[r²SCAN] Zr2V4Si3C3 in C2/c, no. 15: volume = 12.4 Å³ per atom
[r2SCAN+U] Pu2O2Cl5 in Cmmm: magnetisation μ_0M = 0.34 T, spin polarization of the density of states at the Fermi level = 100 %
[r²SCAN] Sc3ZrIn4 in Pmma, no. 51: largest on-site spin moment (sphere-integrated) = 0.64 Bohr magnetons, min E(other magnetic orders) − min E(altermagnetic orders) = -17 meV per magnetic atom
[r2SCAN+rVV10] AuMo6Se6 in C2/m: unscreened Drude ħω_p = 1.44 eV, smallest eigenvalue of the unscreened plasma frequency tensor = 0.59 eV, lowest plasmon energy = 20.69 eV, solar-weighted absorptance of an optically thick sample = 59 %, luminous transmittance of a 10 nm thick film = 26 %, energy width ΔE of the hyperbolic window = 0.00 eV
[r²SCAN] Ca2Pd2Bi in Immm: C44 = 14.4 GPa, C55 = 20.0 GPa, C66 = 35.8 GPa
[r²SCAN] Pd2ZnSi in Cmcm, no. 63: small-sphere absorption in water over the 400–700 nm range = 19 μm²/μm³, small-sphere absorption in water over the 700–1350 nm range = 5.3 μm²/μm³
[r²SCAN] BiRuF6 in R-3: volume = 15.1 Å³ per atom
[r2SCAN+rVV10] Rb2Dy2US6 in C2/m, no. 12: E_form = -2.07 eV per atom
[r2SCAN+rVV10] Rb4PtP2 in R-3m, no. 166: net magnetic moment μ = 0.00 μB/atom
[r2SCAN+U] K2MnSn3O8 in R3m, no. 160: magnitude of the Mn spin magnetic moment with spin-orbit coupling = 4.17 Bohr magnetons
[HSE06] RbMnI2Cl in P4/mmm, no. 123: calculated band gap = 3.31 eV
[r²SCAN] NaPmS2 in R-3m: E_form = -2.10 eV per atom